DFT results

We ran r²SCAN+rVV10 on WSi₂(001) covered by RuO₂(100), lattice match 2 and found that its W_sep is 3.27 J m⁻², its shortest film–substrate distance is 1.65 angstrom and its contact potential difference is 1.18 eV.
When amorphous Al2Ca2O5 on GaN is calculated with r²SCAN with hybrid band edges (remark: a learned potential made the glass), the valence band offset (GaN relative to Al₂Ca₂O₅) is 1.34 eV.
We ran DFT (r2SCAN) on ThNi2RuBe2 in Cmmm and found that its first-step magnesium uptake by weight of starting material is 5.2 %.
We ran r²SCAN+rVV10 with HSE06 band edges on the ScVO₄(100)/HfSiO₄(100) interface and found that its valence band offset (ScVO₄ relative to HfSiO₄) is 0.0983 eV and its conduction band offset (ScVO₄ relative to HfSiO₄) is -3.05 eV.
We ran r²SCAN+rVV10 with HSE06 band edges on Fm-3m Au(100) on P4mm BaTiO3(100) (remark: this method failed a lab check: a barrier's change between two metals on one substrate) and found that its φ_Bn is 0.156 eV and its φ_Bp is 3.13 eV.
We ran r²SCAN+rVV10 with HSE06 band edges on the SiGe(110)/SrAu₂O₄(110) interface and found that its valence band offset (SiGe relative to SrAu₂O₄) is 1.84 eV and its conduction band offset (SiGe relative to SrAu₂O₄) is -0.279 eV.
When a WN(101̄2) contact on Ge(100) is calculated with r²SCAN+rVV10 with HSE06 band edges (remark: this method failed a lab check: a barrier's change between two metals on one substrate), the φ_Bn is 0.511 eV and the φ_Bp is 0.160 eV.
We ran r²SCAN+rVV10 on CuAu₃(100) covered by Cu(100) and found that its W_sep is 3.21 J m⁻², its shortest film–substrate distance is 2.45 angstrom and its contact potential difference is -0.345 eV.
We ran r²SCAN+rVV10 with HSE06 band edges on P6/mmm ScB2(10-11) on I-42d CuBSe2(101) (remark: this method failed a lab check: a barrier's change between two metals on one substrate) and found that its φ_Bn is 1.56 eV and its φ_Bp is 0.782 eV.
We ran r²SCAN+rVV10 with HSE06 band edges on P-3m1 SnS2(0001) on Cmc21 K2S3(110) and found that its valence band offset (SnS₂ relative to K₂S₃) is -1.48 eV and its conduction band offset (SnS₂ relative to K₂S₃) is -1.57 eV.
We ran r²SCAN+rVV10 on Ba₃V₂O₈(0001) covered by hexagonal GaN(112̄0) and found that its W_sep is 0.674 J m⁻², its shortest film–substrate distance is 2.00 angstrom and its interface dipole (ID) is 3.30 eV.
We ran DFT (r2SCAN) on Th4SnO6 in I4/mmm and found that its bulk modulus K is 146 GPa.
We ran r²SCAN+rVV10 with HSE06 band edges on the BaZrO₃(110)/cubic CdS(110) interface and found that its valence band offset (BaZrO₃ relative to CdS) is -1.24 eV and its conduction band offset (BaZrO₃ relative to CdS) is 1.33 eV.
We ran HSE06 + spin-orbit coupling on the junction between InGaN (25% In) and AlGaN (50% Al) on GaN(0001) (remark: this method failed a lab check: barrier for holes) and found that its valence band offset (In₀.₂₅Ga₀.₇₅N relative to Al₀.₅Ga₀.₅N) is 0.600 eV.
When Ti₉C₄ in P31m, #157 is calculated with DFT (r2SCAN) (remark: the magnetic order is undecided), the largest atom-resolved magnetic moment is 0.18 Bohr magnetons, the saturation magnetisation μ_0M_s is 0.00 T, the unsigned degree of spin polarisation at E_F is 0.00 % and the energy of the lowest non-ferromagnetic order relative to the ferromagnetic state is -1 meV per magnetic atom.
We ran r²SCAN+rVV10 with HSE06 band edges on the HfSe₃(001)/CaTiO₃(100) interface and found that its valence band offset (HfSe₃ relative to CaTiO₃) is 1.77 eV and its conduction band offset (HfSe₃ relative to CaTiO₃) is -1.33 eV.
We ran r²SCAN with HSE06 band edges on a TaSi₂/Ge(100) stack and found that its φ_Bn is 0.541 eV and its φ_Bp is 0.112 eV.
When the trigonal La₂O₃(0001)/tetragonal BaTiO₃(100) interface is calculated with r²SCAN+rVV10 with HSE06 band edges, the valence band offset (La₂O₃ relative to BaTiO₃) is 0.185 eV and the conduction band offset (La₂O₃ relative to BaTiO₃) is 2.17 eV.
We ran r²SCAN+rVV10 on Fm-3m Co2FeAl(111) on P-3m1 MgCl2(0001) and found that its shortest film–substrate distance is 2.93 angstrom and its interface dipole (ID) is 0.965 eV.
When AlInAs₂(100) [zincblende (110)] covered by tetragonal HfO₂(100) is calculated with r²SCAN+rVV10, the W_sep is 1.26 J m⁻², the shortest film–substrate distance is 1.72 angstrom and the interface dipole (ID) is -2.47 eV.
We ran DFT (r2SCAN) on LaCuBeSi₂S₇ in P3₁, #144 and found that its magnetic moment per atom is 0.00 μB/atom.
We ran DFT (r2SCAN) on TiNbB₂ in Amm2, #38 and found that its calculated density is 6.13 g/cc, its energy above the convex hull of competing phases is -1 meV atom⁻¹, its cohesive energy of the solid is 6.75 eV atom⁻¹ and its DOS at the Fermi level is 0.40 per eV per atom.
We ran r²SCAN+rVV10 with HSE06 band edges on P63mc MgTe(11-20) on I4/mmm La2O2Te(102), fit 2 and found that its valence band offset (MgTe relative to La₂O₂Te) is -0.889 eV and its conduction band offset (MgTe relative to La₂O₂Te) is -0.393 eV.
When the Sb₂Te₃(0001)/CaGeN₂(110) interface is calculated with r²SCAN+rVV10 with HSE06 band edges, the valence band offset (Sb₂Te₃ relative to CaGeN₂) is 0.536 eV and the conduction band offset (Sb₂Te₃ relative to CaGeN₂) is -3.26 eV.
We ran DFT (r2SCAN) on Bi₃Re₂O₉ in C2/m, #12 and found that its largest atom-resolved magnetic moment is 0.94 Bohr magnetons, its saturation magnetisation μ_0M_s is 0.00 T and its unsigned degree of spin polarisation at E_F is 0.00 %.
We ran r²SCAN+rVV10 on Fm-3m Cu(100) on P42/mnm SnO2(100) and found that its shortest film–substrate distance is 1.94 angstrom and its interface dipole (ID) is -1.50 eV.
We ran HSE06 + spin-orbit coupling on the junction between InAsSb (12.5% Sb) and AlSb on InAs₀.₈₇₅Sb₀.₁₂₅(001) and found that its conduction band offset (AlSb relative to InAs₀.₈₇₅Sb₀.₁₂₅) is 1.42 eV, its valence band offset (InAs₀.₈₇₅Sb₀.₁₂₅ relative to AlSb) is -0.0481 eV, its calculated bandgap of InAs₀.₈₇₅Sb₀.₁₂₅ is 0.130 eV and its calculated bandgap of AlSb is 1.51 eV.
When V₃P (310) in I4̄, #82 is calculated with DFT (r2SCAN), the γ_surf is 2.51 J m⁻².
When SrMg₂N₂(0001) covered by MgO₂H₂(0001) is calculated with r²SCAN+rVV10, the W_sep is 1.38 J m⁻², the shortest film–substrate distance is 1.03 angstrom and the interface dipole (ID) is -1.59 eV.
We ran r²SCAN+rVV10 on InN(112̄0) covered by TbHg(100), lattice match 2 (remark: this method failed a lab check: work of separation) and found that its W_sep is 3.21 J m⁻².
We ran r²SCAN+rVV10 on Li₂PdO₂(001) covered by KF(100), lattice match 2 and found that its W_sep is 0.866 J m⁻², its shortest film–substrate distance is 1.97 angstrom and its interface dipole (ID) is -2.01 eV.
We ran r²SCAN+rVV10 with HSE06 band edges on P63/mmc C(0001) on R3m CsGeI3(11-20) (remark: this method failed a lab check: a barrier's change between two metals on one substrate) and found that its φ_Bn is 0.136 eV and its φ_Bp is 0.932 eV.